We ran r2SCAN+rVV10 on telluronevskite (Bi3TeSe2) (No. 164) and found that its Bi 6s orbital occupancy per atom is 1.9, its mean energy of the filled bismuth 6s states measured from the Fermi level is -10.97 eV, its Bi 6p orbital occupancy per atom is 2.6, its Te 5s orbital occupancy per atom is 1.9, its mean energy of the filled tellurium 5s states measured from the Fermi level is -11.39 eV and its Te 5p orbital occupancy per atom is 4.3.

When monoclinic CoRuSb6 (No. 12) is calculated with r²SCAN, the Sb 5p orbital occupancy per atom is 3.2 and the mean energy of the filled antimony 5p states measured from the Fermi level is -2.72 eV.